Simulation summary

At the DFT-r2SCAN level, Al4Nb3O14 [P-1] shows a density of 4.75 g/cm³, a signed distance to the hull of all other phases (positive above) of 97 meV per atom and a cohesive energy of the solid of 6.44 eV/atom.
At the DFT-r2SCAN level, CsTa3S6 [P63/mcm, hexagonal] shows a density of 5.51 g/cm³, a signed distance to the hull of all other phases (positive above) of -63 meV per atom, a cohesive energy of the solid of 5.62 eV/atom and a total DOS at the Fermi energy of 0.42 per eV per atom.
At the r²SCAN+rVV10 level, CuMg2InSe4 [Cm, monoclinic] shows a density of 4.48 g/cm³, a signed distance to the hull of all other phases (positive above) of 45 meV per atom and a cohesive energy of the solid of 3.61 eV/atom.
According to DFT-r2SCAN, LuZr2TaPbC3 [P63mc, hexagonal] has a density of 10.46 g/cm³, a cohesive energy of the solid of 6.99 eV/atom and a total DOS at the Fermi energy of 0.291 per eV per atom.
At the DFT-r2SCAN level, TlYCdS3 [Cmcm, orthorhombic] shows a density of 5.33 g/cm³, a signed distance to the hull of all other phases (positive above) of 89 meV per atom and a cohesive energy of the solid of 4.03 eV/atom.
According to DFT-r2SCAN, LaTiSbO6 [P312] has a density of 5.48 g/cm³, a signed distance to the hull of all other phases (positive above) of 8 meV per atom and a cohesive energy of the solid of 5.98 eV/atom.
According to r²SCAN+rVV10, CaMgTe2 [P-3m1, trigonal] has a density of 4.58 g/cm³, a signed distance to the hull of all other phases (positive above) of 36 meV per atom and a cohesive energy of the solid of 3.69 eV/atom.
According to DFT-r2SCAN, Sc6Nb2C7 [P4332, cubic] has a density of 4.51 g/cm³, a signed distance to the hull of all other phases (positive above) of 44 meV per atom, a cohesive energy of the solid of 6.68 eV/atom and a total DOS at the Fermi energy of 0.06 per eV per atom.
At the DFT-r2SCAN level, AgInGeS4 [I-4, tetragonal] shows a density of 4.27 g/cm³, a signed distance to the hull of all other phases (positive above) of -2 meV per atom and a cohesive energy of the solid of 3.50 eV/atom.
According to DFT-r2SCAN, KSbO2 [C2/c] has a density of 4.27 g/cm³, a signed distance to the hull of all other phases (positive above) of -38 meV per atom and a cohesive energy of the solid of 3.90 eV/atom.
At the DFT-r2SCAN level, Y2CdGa3Ge [P21/m] shows a density of 6.48 g/cm³, a signed distance to the hull of all other phases (positive above) of 46 meV per atom, a cohesive energy of the solid of 3.71 eV/atom and a total DOS at the Fermi energy of 0.30 per eV per atom.
According to r²SCAN+rVV10, NaZnSbSe4 [I-4, tetragonal] has a density of 4.43 g/cm³, a signed distance to the hull of all other phases (positive above) of 102 meV per atom and a cohesive energy of the solid of 2.91 eV/atom.
According to r²SCAN+U, Sm2MnRhO6 [P-1] has a density of 7.82 g/cm³.
According to DFT-r2SCAN, TiGa2Al2 [C2/m, monoclinic] (spin polarization neglected) has a density of 5.06 g/cm³, a cohesive energy of the solid of 3.82 eV/atom and a total DOS at the Fermi energy of 0.414 per eV per atom.
According to r²SCAN+rVV10, BaHfN2 [P21/c, monoclinic] has a density of 7.09 g/cm³, a signed distance to the hull of all other phases (positive above) of 133 meV per atom and a cohesive energy of the solid of 6.13 eV/atom.
According to DFT-r2SCAN, BaLaZr3Os2SnS [I4/mmm, tetragonal] has a density of 7.92 g/cm³, a signed distance to the hull of all other phases (positive above) of 18 meV per atom, a cohesive energy of the solid of 6.08 eV/atom and a total DOS at the Fermi energy of 0.30 per eV per atom.
According to DFT-r2SCAN, LiCuP2S6 [P42/m, tetragonal] has a density of 2.43 g/cm³, a signed distance to the hull of all other phases (positive above) of 14 meV per atom and a cohesive energy of the solid of 3.47 eV/atom.
At the DFT-r2SCAN level, Zr12Sn2TcSiO32 [C2, monoclinic] shows a density of 6.11 g/cm³, a signed distance to the hull of all other phases (positive above) of 70 meV per atom and a cohesive energy of the solid of 6.95 eV/atom.
According to DFT-r2SCAN, Li2MgGeS4 [I-4] has a density of 2.37 g/cm³, a signed distance to the hull of all other phases (positive above) of 2 meV per atom and a cohesive energy of the solid of 3.77 eV/atom.
At the DFT-r2SCAN level, Pb10Ir6O27 [R3m, rhombohedral] shows a density of 10.56 g/cm³, a signed distance to the hull of all other phases (positive above) of 19 meV per atom, a cohesive energy of the solid of 4.52 eV/atom and a total DOS at the Fermi energy of 0.23 per eV per atom.
According to DFT-r2SCAN, Mg3Ti13C8 [Pm-3m, cubic] has a density of 4.06 g/cm³, a signed distance to the hull of all other phases (positive above) of 119 meV per atom, a cohesive energy of the solid of 5.92 eV/atom and a total DOS at the Fermi energy of 0.52 per eV per atom.
At the r²SCAN+rVV10 level, GeS (germanium monosulfide) [Ama2, orthorhombic] shows a density of 4.02 g/cm³, a signed distance to the hull of all other phases (positive above) of 43 meV per atom and a cohesive energy of the solid of 3.83 eV/atom. In experiments on GeS (Pnma), the cohesive energy is 715 kJ/mol (heats of formation). In experiments on GeS (amorphous), the density is 3.31 g/cm³ (freshly precipitated powder).
According to DFT-r2SCAN, Cs2HfTa3O9F3 [P213, cubic] has a density of 6.59 g/cm³, a signed distance to the hull of all other phases (positive above) of -1 meV per atom and a cohesive energy of the solid of 6.61 eV/atom.
According to r²SCAN+rVV10, Ba9Sb2Te6 [P-31m] has a density of 4.72 g/cm³, a signed distance to the hull of all other phases (positive above) of 87 meV per atom and a cohesive energy of the solid of 4.20 eV/atom.
According to r²SCAN+rVV10, fcc La [Fm-3m] has a density of 6.48 g/cm³, a signed distance to the hull of all other phases (positive above) of 10 meV per atom, a cohesive energy of the solid of 4.22 eV/atom and a total DOS at the Fermi energy of 1.87 per eV per atom. In experiments on it, the density is 6.17 g/cm³ (β (cubic)). In experiments on La (hexagonal, P63/mmc), the cohesive energy is 4.47 eV per atom.
According to DFT-r2SCAN, BaSrRhTaO6 [F-43m] has a density of 7.76 g/cm³, a signed distance to the hull of all other phases (positive above) of 19 meV per atom and a cohesive energy of the solid of 6.16 eV/atom.
At the r²SCAN+rVV10 level, PbZn31Te32 [P-4m2, tetragonal] shows a density of 5.73 g/cm³, a signed distance to the hull of all other phases (positive above) of 24 meV per atom and a cohesive energy of the solid of 2.62 eV/atom.
At the DFT-r2SCAN level, Mo5As2P4 [R3m, rhombohedral] shows a density of 7.29 g/cm³, a cohesive energy of the solid of 4.85 eV/atom and a total DOS at the Fermi energy of 0.332 per eV per atom.
At the DFT-r2SCAN level, Y17Zr2N21 [P4mm, tetragonal] shows a density of 5.63 g/cm³, a signed distance to the hull of all other phases (positive above) of 51 meV per atom, a cohesive energy of the solid of 6.38 eV/atom and a total DOS at the Fermi energy of 0.14 per eV per atom.
At the DFT-r2SCAN level, MnFeSi2 [Fm-3m, cubic] shows a density of 6.70 g/cm³, a signed distance to the hull of all other phases (positive above) of 131 meV per atom, a cohesive energy of the solid of 4.51 eV/atom and a total DOS at the Fermi energy of 0.56 per eV per atom.
According to DFT-r2SCAN, Pd2Al2Ge [P-3m1, trigonal] has a density of 6.93 g/cm³, a signed distance to the hull of all other phases (positive above) of 172 meV per atom, a cohesive energy of the solid of 4.42 eV/atom and a total DOS at the Fermi energy of 0.35 per eV per atom.
At the r²SCAN+rVV10 level, BaLa2Ir [R3m] shows a density of 6.36 g/cm³ and a cohesive energy of the solid of 5.01 eV/atom.